| Formula | Symmetry | Theory | γ_surf [J m⁻²] |
|---|---|---|---|
| Cu2Al2Te3Se(101) surface | #5 | r²SCAN+rVV10 | 0.56 |